{"formula": "pristine (-111) facet of m-ZrO2", "case": "surface Zr atom (bonded to 6 O, and to Si of the adsorbate; 0.9 Å below the adsorbate-free surface's top heavy atom) beside reacted Si2H6 (split into SiH3 (on O) and SiH3 (on Zr)), coverage 0.75 per nm²", "xc": "PBEsol ΔSCF on r2SCAN+rVV10 geometries", "remark": "its lab check passed, but had no case like this; its calibration, in a metal, may not carry over; other products may be lower; less sure for a transition metal in a compound", "Zr 3d5/2 XPS binding energy referred to the vacuum level of the surface before adsorption and calibrated to a single measured peak [eV]": 186.06}